Calculated properties

Task: estimate the r2SCAN+rVV10//rev-vdW-DF2 result for the reaction Rh(C2H4)2(acac)* → Rh(CH3C(O)CHC(CH2)O)(C2H4)2* + H* on Rh(211) precovered with 1.7 acac per nm² (1.78 nm² cell, acac: acetylacetonate) (remark: the same calculation in rev-vdW-DF2 missed its lab check on clean surfaces' barriers; the slab's lower magnetic state isn't used; it binds differently on the clean surface).
Answer: ΔE_TS relative to the clean surface (gas-phase reference for both) 1.75 eV

Task: estimate the RPBE//rev-vdW-DF2 result for the reaction Ru(Me-amd)2(CO)2* → Ru(Me-amd)2(CO)* + CO* on Ru(10-15) precovered with 5.9 CO per nm² (1.69 nm² cell, Me-amd: N,N'-dimethylacetamidinate) (remark: the saddle has no imaginary mode on a rigid slab).
Answer: ΔE_TS relative to the clean surface (gas-phase reference for both) 2.41 eV

Q: What does optB88-vdW//rev-vdW-DF2 give for CH3CH(CH3)OH* dissociation to CH3C(CH3)OH* and H* on the Mo(110) surface with 2.3 preadsorbed EtCp ligands per nm² (1.75 nm² cell) (remark: the same calculation in rev-vdW-DF2 missed its lab check on clean surfaces' barriers; the clean surface's cell may differ in width)?
A: The ΔE_TS relative to the clean surface (gas-phase reference for both) is 0.69 eV.

Task: estimate the r2SCAN+rVV10//rev-vdW-DF2 result for the reaction HCOOH* → COOH* + H* on Ir(211) precovered with 1.6 (Cp) per nm² (1.82 nm² cell) (remark: the same calculation in rev-vdW-DF2 missed its lab check on clean surfaces' barriers; the clean surface's cell may differ in width; the clean surface's value is doubtful).
Answer: ΔE_TS relative to the clean surface (gas-phase reference for both) 0.11 eV